| Crystal | System | Method | Remark | Result |
|---|---|---|---|---|
| bare W(110) | reaction [C4H9S]* + HfCp(NMe2)3 → NMe2* + [C4H9S]Hf(C5H5)(NMe2)2 (HfCp(NMe2)3 = (cyclopentadienyl)tris(dimethylamido)hafnium) at a full inhibitor layer of butanethiol (bound by BuSH → C4H9S* + ½ H2; 6.1 per nm²), less one molecule per cell,, 1.48 nm² cell, gas at 10 Pa | transition-state theory on optB88-vdW//r2SCAN+rVV10 | not checked against measurements; from a constrained structure, not a true saddle; the reference layer relaxed to a lower form; with estimated vibrations | log10 of the rate constant of the reaction from the adsorbed state in s⁻¹ (250 °C) -69.6 |
| methylated amorphous SiO2 (a model of SiOCH), with 2.8 Si-CH3 and 1.4 OH per nm² | bis(1-dimethylamino-2-propoxo)copper adsorbed, 1.45 nm² cell | r2SCAN+rVV10 | one patch of a glass that a learned potential made; the slab may have a lower form | shortest distance from the molecule's O to the surface's H 1.41 Å; net Bader charge of the adsorbed molecule 0.09 e |
| amorphous HfO2 film surface with an areal OH density of 6.7/nm² | reaction O-H* + ZrCp(NMe2)3 → O-Zr(C5H5)(NMe2)2* + HNMe2 (ZrCp(NMe2)3 = (cyclopentadienyl)tris(dimethylamido)zirconium) at a full inhibitor layer of (dimethylamino)trimethylsilane (bound by SiMe3(NMe2) + H* → SiC3H9* + C2H7N; 2.5 per nm²), less one molecule per cell,, 1.19 nm² of surface per supercell | r2SCAN+rVV10 | not checked against measurements; a higher saddle may lie on the way; an unconfirmed saddle; one patch of a glass that a learned potential made | transition-state energy (relative to the separated reactants) -0.55 eV; activation barrier (from the adsorbed state) 0.59 eV |
| amorphous MoO3 with 4.1 OH per nm² (a model of molybdenum's native oxide), carrying the product of O-H* + Ru(C6H6)(chd) → O-Ru(C6H6)(chd·H)* | H2 adsorbed, 1.46 nm² of surface per supercell | r2SCAN+rVV10 | one patch of a glass that a learned potential made; the precursor's own reaction is doubtful | shortest distance from the molecule's H to the surface's H 2.04 Å; net Bader charge of the adsorbed molecule 0.01 e |